DFT results

According to ωB97M-V/SMD//B3LYP-D4, the cleavage of the Ge–Si bond by H₃PO₄ in water for the GeH₂(SiH₃)-SiH₃ cluster model of SiGe (direct mechanism with no adduct intermediate, 3 additional explicit waters, etchant concentration 1 mol/L) (remark: this method missed its lab check) has an electronic energy of the reactant complex relative to the separated reactants of -28.2 kJ/mol, an electronic energy of the transition state relative to the separated reactants (Ge-O forms, Ge-Si breaks and 3 H transfers) of 133.0 kJ/mol and an electronic energy of the product complex relative to the separated reactants of -35.4 kJ/mol. According to ωB97M-V/SMD//B3LYP-D4, HCl-induced Al–O bond scission in Al(OH)₂(H₂O)-OSi(OH)₃ (a cluster representing aluminum silicate) in water (3 additional explicit water molecules, 1 M preassociated etchant, incoming ligand binds to the metal first) (remark: this method missed its lab check; includes the metal's uptake of water; the metal may hold too few waters; forms with a further bridge, which can be much lower, were left out) has an electronic energy of the reactant complex relative to the separated reactants of -95.4 kJ/mol, an electronic energy of the first transition state relative to the separated reactants (Al-Cl forms) of -82.6 kJ/mol, an electronic energy of the first intermediate relative to the separated reactants (with the bond whole and a new group other than water on the metal) of -91.4 kJ/mol, an electronic energy of the second transition state relative to the separated reactants (H transfer) of -58.3 kJ/mol, an electronic energy of the second intermediate relative to the separated reactants (with the bond whole and a new group other than water on the metal) of -68.7 kJ/mol and an electronic energy of the third transition state relative to the separated reactants (Al-O breaks) of -62.0 kJ/mol. At the ωB97M-V/SMD//B3LYP-D4 level, the aqueous cleavage of the Si-N bond of Si(NHSiH3)F2-NHSiH3 (a cluster model of silicon nitride) by water (3 further explicit waters, in pure water, associative path) (remark: this method missed its lab check) shows an electronic energy of the reactant complex relative to the separated reactants of -24.8 kJ/mol, an electronic energy of the first transition state relative to the separated reactants (Si-O forms) of -19.0 kJ/mol, an electronic energy of the first intermediate relative to the separated reactants (adduct) of -34.2 kJ/mol, an electronic energy of the second transition state relative to the separated reactants (H transfer) of -19.3 kJ/mol, an electronic energy of the second intermediate relative to the separated reactants (adduct) of -32.6 kJ/mol and an electronic energy of the third transition state relative to the separated reactants (H transfer) of -26.4 kJ/mol. At the ωB97M-V/SMD//B3LYP-D4 level, the attack of aqueous F⁻, accompanied by NH₄⁺, on SiO₂ (modeled by the Si(OH)₃-OSi(OH)₃ cluster) with rupture of the Si–O bond (1 M pre-complexed etchant, +3 explicit H2O, associative route) (remark: this method missed its lab check) shows an electronic energy of the reactant complex relative to the separated reactants of -76.8 kJ/mol, an electronic energy of the first transition state relative to the separated reactants (Si-F forms) of -55.2 kJ/mol, an electronic energy of the intermediate relative to the separated reactants (adduct) of -74.7 kJ/mol, an electronic energy of the second transition state relative to the separated reactants (Si-O breaks) of -30.3 kJ/mol and an electronic energy of the product complex relative to the separated reactants of -53.5 kJ/mol.